the reaction SiH3Cl* → SiH3* + Cl* on Si-terminated tetragonal WSi2(112) precovered with 16.9 F per nm², 1.24 nm² cell by RPBE//rev-vdW-DF2 (remark: the layer has a lower arrangement that the search missed; the surface itself rearranges; the layer rearranges into a higher form than its reference, and a lower one may exist; may include a further rebuilding of the surface; it binds differently on the clean surface) → change in transition-state energy from the clean surface, with both energies relative to the gas 4.74 eV
amorphous In-Ga oxide (In:Ga = 1:5), Ga atom (bonded to 4 O; 3.39 Å from the defect) at an O vacancy holding one H (charge -1; as H on metal; the missing O was bonded to 1 In and 2 Ga; nearest metals In at 1.8 Å, Ga at 2.0 Å, Ga at 2.2 Å, Ga at 3.3 Å and Ga at 3.5 Å) by HSE06 on r2SCAN geometries (remark: such values missed their lab check; a learned potential made the glass; metals trap two of the electrons, and in HSE06 such forms are almost never as stable as charge +1) → ⁷¹Ga C_Q 22.7 MHz
Ir (Fm-3m), cleavage through a sheet of Zn on Ir sites in the (111) plane, 3.91 Zn per nm² or 1 per 4 primitive cells of the plane, neutral cell, cut between atomic planes 2.22 Å apart by r2SCAN (remark: not checked against measurements) → relaxed W$_{sep}$ (total for the two surfaces) 4.88 J/m^2
reaction Cu(P(CH3)3)(Cp)* → Cu(Cp)* + P(CH3)3* on Al-terminated θ-CuAl2(001) precovered with 3.3 (Cp) per nm², in-plane cell area 1.83 nm² by optB88-vdW//rev-vdW-DF2 (remark: the same calculation in rev-vdW-DF2 missed its lab check on clean surfaces' barriers; the barrier may be far too high, as the path may not begin at the reactant's lowest pose; the layer rearranges into a higher form than its reference, and a lower one may exist; the search may have missed a lower arrangement of the layer; it binds differently on the clean surface) → change in transition-state energy from the clean surface, with both energies relative to the gas 1.72 eV